Calculated properties

## Sc3NiPd2Al3 in P-62m
r²SCAN results
ε_2^inter(3 eV): 12
ε_2^inter(5 eV): 7.4

## Pu2InKCl8 in P2/m
r²SCAN+rVV10 results
on-site magnetic moment m_Pu: 4.79 μ_B

## GaPd6Sc5 in Immm
r²SCAN results
N(E_F): 0.55 per eV per atom

## antiperovskite SnSc3C
r²SCAN results
ε_2^inter(0.5 eV): 0.00
ε_2^inter(0.75 eV): 0.05
ε_2^inter(1 eV): 3.1
ε_2^inter(1.25 eV): 14
ε_2^inter(1.5 eV): 18
ε_2^inter(2 eV): 18

## Mg6Sr6Ba in Immm
r²SCAN results
lightness (L*): 84
CIELAB a*: 3
yellowness (b*): 5
C* (CIELAB color): 6

## Al3ScC3 in P63/mmc
r²SCAN results
3d orbital population per Sc atom (occupied states): 1.7
occupied Sc 3d band centre relative to the VBM: -3.39 eV
3p orbital population per Al atom (occupied states): 1.6
2p orbital population per C atom (occupied states): 3.8
occupied C 2p band centre relative to the VBM: -3.23 eV

## CoCu14Al in Amm2
r²SCAN results
volume: 12 Å³ per atom

## Ga2Ba4Te2S5 in P4/mbm
r²SCAN+rVV10 results
elastic modulus c11: 68.4 GPa
elastic modulus c12: 27.4 GPa
elastic modulus c13: 26.1 GPa
elastic modulus c33: 87.2 GPa
elastic modulus c44: 26.8 GPa
elastic modulus c66: 27.8 GPa

## CaAg2Au4Al in R-3m
r²SCAN results
minimum Au–Al interatomic distance: 2.54 Å
minimum Ag–Au interatomic distance: 2.76 Å
minimum Ca–Au interatomic distance: 3.01 Å

## CuNiCaAs2 in I-4m2
r²SCAN results
Ni NQCC (absolute value): 5.43 MHz
highest nuclear quadrupole resonance frequency of nickel: 2.72 MHz
copper electric field gradient (V_zz): 0.30 ×10²¹ V/m²
Cu quadrupolar asymmetry parameter η_Q: 0.00
Cu NQCC (absolute value): 1.61 MHz
highest nuclear quadrupole resonance frequency of copper: 0.806 MHz

## Sn4Au3PdLa2 in P-4m2
r²SCAN results
heat of formation: -0.7 eV atom⁻¹

## Ta2O14S3 in Pna21
r²SCAN with spin–orbit coupling results
valence-band spin splitting: 0.00 meV
conduction band spin-splitting energy: 2 meV